Simulation summary

Within HSE06, the Ge(In)–N(O) complex in bixbyite indium oxide in Ia-3, No. 206 (charge +3, spin 1/2, on the In site with 6 O at a mean 2.19 Å, about C1 symmetry, nucleus: In with 5 O at 2.12 to 2.15 Å, 2.88 Å from the atom with the most spin) (remark: the isotropic part lacks core polarization) is found to have a Fermi contact hyperfine parameter a of ¹¹⁵In of -17.9 MHz and a ¹¹⁵In anisotropic HF coupling A_aniso (A∥ = A_iso + 2A_aniso) of 1.27 MHz.
Within HSE06, V(In) in IGZO (InGaZnO4) in P2/m, No. 10 (Ga and Zn ordered in rows, charge -2, spin 1/2, on the In site with 6 O at a mean 2.19 Å, about Cs symmetry, nucleus: In with 6 O at 2.09 to 2.26 Å, 2.23 Å from the atom with the most spin, mean of 2 alike) (remark: the isotropic part lacks core polarization) is found to have a Fermi contact hyperfine parameter a of ¹¹⁵In of -76.3 MHz and a ¹¹⁵In anisotropic HF coupling A_aniso (A∥ = A_iso + 2A_aniso) of -2.11 MHz.
Within r2SCAN on HSE06 geometries, the V(In)–V(P) complex in zinc blende indium phosphide in F-43m, No. 216 (charge +1, spin 1/2, about Cs symmetry, nucleus: In with 4 P at 2.56 Å, 4.8 Å from the atom with the most spin) (remark: the isotropic part lacks core polarization; in a test radical the isotropic part was over 25% off the all-electron value) is found to have a Fermi contact hyperfine parameter a of ¹¹⁵In of -16.1 MHz and a ¹¹⁵In anisotropic HF coupling A_aniso (A∥ = A_iso + 2A_aniso) of -0.55 MHz.
Within r2SCAN on HSE06 geometries, the Ga(Si)–In(Si) complex in silicon-I (charge -1, spin 1/2, about C3v symmetry, nucleus: In with 3 Si at 2.52 Å and 1 Ga at 2.68 Å, part of the defect, 2.68 Å from the atom with the most spin) (remark: the isotropic part lacks core polarization; in a test radical the isotropic part was over 25% off the all-electron value) is found to have a Fermi contact hyperfine parameter a of ¹¹⁵In of 39.4 MHz and a ¹¹⁵In anisotropic HF coupling A_aniso (A∥ = A_iso + 2A_aniso) of 128 MHz.